We ran RPBE on r²SCAN geometries on the recoil ejection of Ga from the surface of bare In0.5Ga0.5As(110) (kick 25° from the outward normal at a random open azimuth to the Ga atom, which has 3 Ga-As bonds to the surface and lies 0.84 Å below the highest atom, 1.46 nm² cell at 0 K) (remark: not checked against measurements) and found that its single-point removal energy of neutral Ga with no geometry optimization is 4.95 eV.

We ran r²SCAN+rVV10 on an F atom (bonded to Mo, and to Ga of the surface; one of 3 alike) of intact adsorbed MoF6 on hydroxylated β-Ga2O3(010), with 5.8 terminal OH and 5.8 bridging OH per nm² (coverage 0.73 per nm²) (remark: at best metastable, as a reacted form is lower; a bond of the surface opens) and found that its internuclear distance of the fluorine-molybdenum bond is 2.07 Å, its F–Ga(surf) bond length is 2.01 Å and its vertical position with respect to the top non-H surface atom prior to adsorption is -0.2 Å.

We ran r²SCAN+rVV10 on the band of the antisymmetric deformation of CH3 bonded to Si (mixed with the antisymmetric deformation of CH3 bonded to N; 4 modes per cell) at the reacting site before the step O-H* + O-SiMe2(NMe2)* → (O)2SiMe2* + HNMe2 (earlier: SiMe2(NMe2)2 binds at O-H and loses NMe2 as HNMe2) on (0001)-oriented α-Al2O3 with a hydroxylated surface (15.3 bridging OH sites/nm²) (in-plane cell area of 1.4 nm²) and found that its band composition (share of the assigned motion) is 74 %.

When Cl bound to the Al vacancy in Ta2AlC [P63/mmc] (Cl in 3-fold Ta coordination) is calculated with r2SCAN meta-GGA (remark: not checked against measurements), the E_b of interstitial Cl to the vacancy (no ZPE, E_b > 0 for attraction) is 2.34 eV and the vacancy trapping energy of interstitial chlorine with zero-point correction (positive when trapping is favorable) is 2.34 eV.

When one adsorbed niobium atom at a step with a triangular microfacet (B type) on the (111) surface of palladium is calculated with transition-state theory on r²SCAN+rVV10 with PBEsol's prefactor (remark: this method missed its lab check on barriers; the adatom is metastable, as it's lower once it enters or rearranges the surface; the slab's magnetism may be an artefact; the prefactor is assumed, and may be tenfold off; only a scale, as the barrier is under 3 kT), the step-down rate per path via exchange with a step-edge atom at 250 °C is 2.6e+11 s⁻¹ and the step-down rate per path via exchange with a step-edge atom at 400 °C is 4.8e+11 s⁻¹.

We ran PBEsol on HSE06 geometries on a Se substitutional neighboring an As substitutional in Si (silicon) (charge 0, spin 1/2, about C3v symmetry, nucleus: Si with 3 Si at 2.33 to 2.34 Å and 1 Se at 2.41 Å, with the most spin, mean of 3 alike) (remark: probably depends on the cell's size; the isotropic part lacks core polarization) and found that its isotropic hyperfine constant a(²⁹Si) is -17.0 MHz and its ²⁹Si dipolar hyperfine coupling T (A∥ = a_iso + 2T) is -9.11 MHz.

We ran DFT (PBEsol) on the band of the skeletal bend at C bonded to Mo and O (mixed with the skeletal bend at Mo bonded to five C and four W; 4 modes per cell) at the reacting site after the step Mo(CO)6 → Mo(CO)5* + CO* on pristine W(110) slab (in-plane cell area of 1.1 nm²) (remark: such values missed their lab check in r2SCAN+rVV10; the product may have lower forms) and found that its intensity-weighted mean harmonic frequency is 512 cm⁻¹.

When an O atom (bonded to 3 Ga; 2.73 Å from the defect) at an O vacancy with one H 4.1 Å away (charge +1; as H on metal; the missing O was bonded to 3 Ga; the metals nearest to the vacant site are Ga at 2.2 Å, Ga at 2.6 Å, Ga at 2.9 Å, Ga at 3.1 Å and Ga at 3.1 Å) in a-In-Ga-O (cation ratio In:Ga = 1:5) is calculated with LAK on r²SCAN geometries (remark: such values missed their lab check; a learned potential made the glass), the ¹⁷O NMR quadrupolar coupling parameter C_Q is 6.55 MHz.

When the formation of Al(N(CH3)2)2* and F* from Al(N(CH3)2)2F* on the Ni2Al3(10-11) slab terminated by Al atoms is calculated with harmonic transition-state theory on optB88-vdW//rev-vdW-DF2 (remark: the same calculation in rev-vdW-DF2 missed its lab check on barriers), the log10 of the forward rate constant in s⁻¹ at 200 °C is -0.3, the log10 of the forward rate constant in s⁻¹ at 300 °C is 2.0, the log10 of the forward rate constant in s⁻¹ at 400 °C is 3.6, the log10 of the backward rate constant in site⁻¹ s⁻¹ at 300 °C and unit coverages is 6.6 and the log₁₀ of the surface reaction probability per collision from the gas phase at 300 °C is 0.0.

We ran HSE06 hybrid DFT on a H interstitial in cubic boron arsenide (M_tot = 1 μ_B at q = 0, M_tot = 0 μ_B at q = -1, metastable state at q = -1) and found that its transition level ε(1-/0) measured from the VBM is 1.51 eV and its transition level ε(1-/0) measured down from the CBM is 0.31 eV.

When an O atom (bonded to 3 In and 1 Zn; 3.32 Å from the defect) at an O vacancy holding one H (charge +1; as H on metal; the missing O was bonded to 3 In; nearest metals In at 2.0 Å, In at 2.1 Å, In at 2.4 Å, Ga at 3.1 Å and Zn at 3.3 Å) in amorphous phase of In-Ga-Zn-O with 2:3:1 cation stoichiometry is calculated with LAK on r²SCAN geometries (remark: such values missed their lab check; a learned potential made the glass), the ¹⁷O NMR quadrupolar coupling parameter C_Q is -2.09 MHz.

When the Zr dopant in an asymmetrical Σ9 [1-10] (111)/(-1-15) tilt grain boundary of FCC Cu (one solute per 1.00 nm² of boundary area) is calculated with RPBE (remark: the same calculation in r2SCAN missed its lab check), the solute segregation energy to the lowest-energy site from a substitutional site in bulk Cu (negative if bound) is -0.66 eV.

When diffusion of the pair of substitutional Cl and a vacancy on Al sites along the Σ3 (112)[1-10] symmetric tilt grain boundary in CsCl-type NiAl is calculated with r2SCAN meta-GGA (remark: not checked against measurements; the defect's lowest form includes an antisite, and might come apart), the segregation energy relative to the same defect in bulk NiAl (negative = favourable) is -1.16 eV.

We ran rev-vdW-DF2 on F_ad on the Si-terminated NbSi2(10-12) slab already carrying 5.2 Cl adatoms per nm² (in-plane cell area 1.53 nm²) and found that its d(F_ads–Si_surf), shortest is 1.63 Å.

When the gas-phase dissociative electron attachment e⁻ + Mg(OH)(dmap) → Mg(OH)⁻ + dmap (dmap: 1-dimethylamino-2-propoxo) is calculated with PBE0-D3(BJ)//ωB97X-D3(BJ) (remark: not checked against measurements), the thermodynamic threshold energy at 0 K is 3.45 eV.

When an O atom (bonded to 3 Zn; 2.30 Å from the defect) at interstitial H (charge +1; as a hydroxyl; nearest metals Ga at 2.4 Å, Zn at 2.6 Å, Zn at 2.7 Å, In at 2.7 Å and Ga at 3.0 Å) in amorphous phase of In-Ga-Zn-O with 2:1:3 cation stoichiometry is calculated with r2SCAN meta-GGA (remark: not checked against measurements; a learned potential made the glass; without the cell's charged background, about 0.2 eV higher per unit of positive charge; with the core hole its sign may differ), the initial-state ΔBE(O 1s) vs. the O mean in the defect-free film is 0.08 eV and the initial-state contribution to the O 1s binding energy shift, referenced to the same atom with no defect present is 0.06 eV.

We ran r²SCAN+rVV10 on the band of the rock of NH2 bonded to Si (the higher in wavenumber of 2 such; 3 modes per cell) at the reacting site after the step N-H* + HfI4 → N-HfI3* + HI on β-Si3N4(0001) covered with NH2 (6.0 nm⁻²) and NH (6.0 nm⁻²) (in-plane cell area of 1.5 nm²) (remark: such values missed their lab check in r2SCAN+rVV10; the product may have lower forms) and found that its intensity-weighted mean harmonic frequency is 887 cm⁻¹.

When the reaction Ir(cod)Cp(g) + 2 chd(g) → Ir(s) + 3 C6H6(g) + 7/2 C2H2(g) + 4 H2(g) (chd: 1,3-cyclohexadiene, cod: 1,5-cyclooctadiene) is calculated with ωB97M(2) with measured sublimation enthalpies (remark: the same calculation in ωB97M-V missed its lab check), the 298 K reaction enthalpy is 7.47 eV.

When the reaction Ge-S + NH3 → Ge-NH2 + H-S of one molecule with one Ge-S bond in amorphous phase of GeS2 (single reaction site picked for a low TS: breaking bond 2.14 Å, first shell of attacked Ge 3 S, first shell of leaving S 2 Ge, angle at leaving atom 100°) is calculated with rev-vdW-DF2 on r²SCAN+rVV10 geometries (remark: barely checked against measurements; a learned potential made the glass; probably about 0.2 eV too low, to judge by coupled cluster on molecules; the attacked bond doesn't fully break), the relative TS energy ΔE_TS (w.r.t. the gas-phase reactant and guest-free glass) is -0.17 eV and the activation barrier ΔE‡ referenced to the molecule's most stable precursor state at the bond is 1.55 eV.

When the reaction CBr4(g) → CBr3* + Br* (dissociative adsorption; CBr3 goes to the Sb atom and Br to the In atom) at two bonded surface atoms (bare In and bare Sb) on clean (110) surface of InSb (A = 1.80 nm² per surface cell) is calculated with rev-vdW-DF2//r²SCAN+rVV10 (remark: r2SCAN+rVV10 missed its lab check on barriers; its electronic state is in doubt), the E_a (relative to an intermediate) is 0.57 eV, the apparent activation energy (TS relative to the separated reactants) is -0.13 eV and the backward reaction barrier is 1.88 eV.

When H adatom on Rh(111) precovered with 5.0 I atoms per nm² (in-plane cell area 1.01 nm²) is calculated with rev-vdW-DF2 (remark: this method missed its lab check on clean surfaces), the ΔE_f (vs. H2(g)) is -0.35 eV and the ΔΔE_ads vs. clean surface (positive = weaker binding) is 0.17 eV.

We ran DFT (PBEsol) on the band of the Y-O stretch of O bonded to Mo and Y (mixed with the Mo-Cl stretch of Cl bonded to Mo; one mode per cell) at the reacting site after the step O-H* + MoO2Cl2 → O-MoO2Cl* + HCl on hydroxylated bixbyite-type Y2O3(111) (3.1 bridging OH nm⁻²) (in-plane cell area of 1.9 nm²) (remark: the product may have lower forms) and found that its d_avg of the bonds involved in the stretching mode is 2.411 Å.

We ran LAK with a full core hole on r²SCAN geometries on an O atom (neighbours In at 2.18 Å (which has 5 O), In at 2.26 Å (5 O), In at 2.31 Å (6 O), In at 2.35 Å (5 O); 2.15 Å from the defect) at an O vacancy (charge +2; the missing O was bonded to 2 In and 1 Zn; nearest metals Zn at 1.9 Å, In at 1.9 Å, In at 2.3 Å, In at 3.1 Å and In at 3.2 Å) in amorphous In-Ga-Zn oxide (In:Ga:Zn = 4:1:1) (1 eV broadening, energy scale calibrated to ZnO's measured peak) (remark: not checked against measurements; a learned potential made the glass) and found that its absolute height of the 1st of 2 peaks in the oxygen K-edge absorption spectrum is 1.14 Mb and its σ_abs at O K-edge peak 2 of 2 is 0.76 Mb.

When a Hg substitutional in cubic diamond (carbon) (charge -1, spin 1/2, about C3v symmetry, nucleus: C with 4 C at 1.49 to 1.57 Å, 1.49 Å from the atom with the most spin, mean of 3 alike) is calculated with DD-PBE0 on HSE06 geometries, the A_iso(¹³C) is -18.0 MHz, the anisotropic ¹³C HFC A_aniso (A∥ = A_iso + 2A_aniso) is -0.83 MHz and the spin-up minus spin-down electron count in the atom's Voronoi cell is -0.001 electrons.

When a F substitutional on O neighboring a F substitutional on O in bixbyite scandia (most favourable atomic arrangement for each defect charge) is calculated with HSE06 hybrid DFT (remark: the supercell may bias an open shell's anisotropy; not checked against measurements), the lowest principal value of the force dipole tensor at defect charge q = -1, Fermi level at the top of the valence band (positive when it dilates the crystal) is 6.7 eV, the middle eigenvalue of the elastic dipole tensor, charge state -1, E_F at the valence band maximum (positive for lattice expansion) is 7.8 eV and the largest elastic dipole eigenvalue at charge -1, Fermi energy at the valence-band maximum (positive if the lattice expands) is 11.9 eV.

We ran rev-vdW-DF2 on substrate-free 1L 2H-WTe2 with one Cl adatom (remark: a further charge may be stable) and found that its charge state with the lowest formation energy at midgap E_F is -1 e.

When a single adsorbed titanium atom on (110)-oriented molybdenum strained 3% in biaxial tension is calculated with transition-state theory on r²SCAN+rVV10 (remark: not checked against measurements), the jump rate per path along the easiest diffusion direction at 25 °C is 1.9e+06 s⁻¹, the jump rate per path along the easiest diffusion direction at 100 °C is 3.3e+07 s⁻¹, the jump rate per path along the easiest diffusion direction at 250 °C is 8.6e+08 s⁻¹ and the jump rate per path along the easiest diffusion direction at 400 °C is 5.2e+09 s⁻¹.

When a Zn atom (bonded to 4 O; 3.33 Å from the defect) at interstitial H (charge -1; as a hydroxyl; nearest metals Zn at 2.4 Å, Ga at 2.4 Å, Zn at 2.4 Å, Zn at 2.6 Å and Ga at 3.2 Å) in a-Ga-Zn-O (cation ratio Ga:Zn = 1:1) is calculated with r2SCAN meta-GGA (remark: such values missed their lab check; a learned potential made the glass; metals trap two of the electrons; includes a lasting rearrangement of the glass; the sign means little, as η is near 1), the ⁶⁷Zn C_Q is -22.5 MHz and the quadrupolar asymmetry is 0.94.

When Cu on Ga's site in zinc-blende GaP [F-43m] (charge 0, spin 1, about C3v symmetry, nucleus: Ga with 4 P at 2.34 to 2.37 Å, 3.8 Å from the atom with the most spin, mean of 3 alike) is calculated with HSE06 hybrid DFT (remark: sensitive to the k-mesh), the spin-up minus spin-down electron count in the atom's Voronoi cell is 0.011 electrons, the local s-channel spin population (PAW-sphere projection) is 0.001 electrons, the p-orbital spin population in the atom's PAW sphere is 0.012 electrons and the integrated d spin density inside the atomic PAW sphere is 0.003 electrons.

When cleavage on the (010) plane of ZrSi2 [Cmcm] (C49 structure, axes c < a < b, a cut that shares one atomic plane's atoms between the two sides, with Si outermost on both sides) is calculated with r2SCAN meta-GGA (remark: not checked against measurements), the work of cleavage into two relaxed (1×1) surfaces is 3.55 J/m².

We ran G0W0@ωB97X-D3(BJ)//ωB97X-D3(BJ) on gaseous GeCl3(OCH2CF3) (name: trichloro(2,2,2-trifluoroethoxy)germane) (remark: not checked against measurements) and found that its binding energy of occupied level 25 counted down from the HOMO, degenerate levels counted once is 32.4 eV, its binding energy of occupied level 26 counted down from the HOMO, degenerate levels counted once is 38.6 eV and its binding energy of occupied level 27 counted down from the HOMO, degenerate levels counted once is 41.2 eV.

When the ligand transfer F* + AlF(CH3)2 → CH3* + AlF2(CH3), which hands CH3 to a top Zn atom (originally bonded to 4 F and 1 O) on fluorinated wurtzite ZnO(10-10), with 11.9 F per nm² (1.34 nm² cell) is calculated with transition-state theory on rev-vdW-DF2//r²SCAN+rVV10 (remark: r2SCAN+rVV10 missed its lab check on barriers; a higher saddle may lie on the way; the products lie above the transition state; the surface is metastable, as it has a lower form), the base-10 logarithm of the forward rate constant in s⁻¹ at 150 °C, with the adsorbed state as the initial state is 5.4, the base-10 logarithm of the forward rate constant in s⁻¹ at 250 °C, with the adsorbed state as the initial state is 6.7 and the base-10 logarithm of the forward rate constant in s⁻¹ at 350 °C, with the adsorbed state as the initial state is 7.6.